When a free-standing (111) film of 5 cation layers cut from monoclinic (P21/c) Hf0.5Zr0.5O2 (Hf and Zr in alternate planes, bare) is calculated with r²SCAN+rVV10 (remark: not checked against measurements), the interlayer spacing between cation layers 1 and 2 (numbered from the surface, averaged over both faces) is 2.817 angstrom and the interlayer spacing between cation layers 2 and 3 (numbered from the surface, averaged over both faces) is 2.830 angstrom.
We ran r²SCAN+rVV10 on anatase TiO$_{2}$ (101) (bulk I41/amd, free-standing slab, 4 cation layers) (2×1 cell, with 2 H2O taken up on each face per 39 Å² cell) (remark: not checked against measurements) and found that its interlayer spacing between cation layers 1 and 2 (numbered from the surface, averaged over both faces) is 3.528 angstrom and its interlayer spacing between cation layers 2 and 3 (numbered from the surface, averaged over both faces) is 3.500 angstrom.
We ran r²SCAN+rVV10 on a free-standing (001) slab of monoclinic (P21/c) HfO$_{2}$ with 6 cation layers (2×1 cell, bare) (remark: not checked against measurements) and found that its interlayer spacing between cation layers 1 and 2 (numbered from the surface, averaged over both faces) is 2.631 angstrom, its interlayer spacing between cation layers 2 and 3 (numbered from the surface, averaged over both faces) is 2.624 angstrom and its interlayer spacing between cation layers 3 and 4 (numbered from the surface, averaged over both faces) is 2.618 angstrom.
When an unsupported 7-cation-layer ZrO$_{2}$ (011) slab cleaved from the antipolar Pbca phase (indexed on a 10.1 × 5.3 × 5.1 Å cell, bare) is calculated with r²SCAN+rVV10 (remark: not checked against measurements), the interlayer spacing between cation layers 1 and 2 (numbered from the surface, averaged over both faces) is 1.645 angstrom, the interlayer spacing between cation layers 2 and 3 (numbered from the surface, averaged over both faces) is 1.879 angstrom and the interlayer spacing between cation layers 3 and 4 (numbered from the surface, averaged over both faces) is 1.827 angstrom.